Computed values

VHf2TaC4 (R-3m), neutral V vacancy, 32-atom cell
functional: AM05
average DOS within approximately ±0.4 eV of the Fermi level: 0.317 states/eV per atom